DFT results

the tetragonal Ir2Pt (100) surface (I4/mmm) (5.5 Å slab) was studied in DFT (PBEsol), where its vacuum work function equals 5.24 eV.
Within PET-OMat-S (machine-learned potential), orthorhombic Zr2PtSi2Ge (Pmn2_1) is found to have a lowest zone-center optical phonon frequency (negative if imaginary) of 83.29 cm^-1.
MgRu2B2 (P4/mbm) was studied in HSE06 hybrid DFT, where its density of states within about 0.4 eV of the Fermi energy equals 0.220 states/eV per atom.
Within r2SCAN meta-GGA, the trigonal Ba2H3I (11-20) surface (P-3m1) (11.1 Å slab) is found to have a specific surface energy of 0.41 J/m^2.